Calculated properties

Within DD-r²SCANH with spin-orbit coupling, tetragonal strontium molybdate is found to have an excess of the least direct gap over the band gap by DD-r2SCANH of 0.00 eV.
CaTa2O6 in Pnma was studied in DD-r²SCANH with spin-orbit coupling, where its excess of the least direct gap over the band gap by DD-r2SCANH equals 0.00 eV.
Al2CS in P-3m1 was studied in DD-r²SCANH, where its excess of the least direct gap over the band gap by DD-r2SCANH equals 0.67 eV.
zinc-blende beryllium sulfide was studied in DD-r²SCANH, where its excess of the least direct gap over the band gap by DD-r2SCANH equals 2.78 eV.
Sr3Ge2O7 in I4/mmm was studied in DD-r²SCANH with spin-orbit coupling, where its excess of the least direct gap over the band gap by DD-r2SCANH equals 0.53 eV.
Within DD-r²SCANH with spin-orbit coupling, Na2UO4 in Pbam is found to have an excess of the least direct gap over the band gap by DD-r2SCANH of 0.03 eV.
Within DD-r²SCANH with spin-orbit coupling, PbCrO4 in P21/c is found to have an excess of the least direct gap over the band gap by DD-r2SCANH of 0.08 eV.
BiSr4AsO in I4mm was studied in DD-r²SCANH with spin-orbit coupling, where its excess of the least direct gap over the band gap by DD-r2SCANH equals 0.04 eV.
HgCuSeI in Pbam was studied in DD-r²SCANH with spin-orbit coupling, where its excess of the least direct gap over the band gap by DD-r2SCANH equals 0.00 eV.
Within DD-r²SCANH with spin-orbit coupling, K2Zn3Se4 in Ibam is found to have an excess of the least direct gap over the band gap by DD-r2SCANH of 0.05 eV.
CdCu2SiTe2Se2 in Fmm2 was studied in DD-r²SCANH with spin-orbit coupling, where its excess of the least direct gap over the band gap by DD-r2SCANH equals 0.00 eV.
Hf7Sr2O16 in R-3 was studied in DD-r²SCANH with spin-orbit coupling, where its excess of the least direct gap over the band gap by DD-r2SCANH equals 0.23 eV.
Within DD-r²SCANH with spin-orbit coupling, Ca5ZnO6 in C2/m is found to have an excess of the least direct gap over the band gap by DD-r2SCANH of 0.00 eV.
Within DD-r²SCANH with spin-orbit coupling, La3Sb5O12 in I-43m is found to have an excess of the least direct gap over the band gap by DD-r2SCANH of 0.02 eV.
Within DD-r²SCANH with spin-orbit coupling, SrCd2O3 in Immm is found to have an excess of the least direct gap over the band gap by DD-r2SCANH of 0.71 eV.
Within DD-r²SCANH with spin-orbit coupling, Zn3Rb2S4 in Ibam is found to have an excess of the least direct gap over the band gap by DD-r2SCANH of 0.00 eV.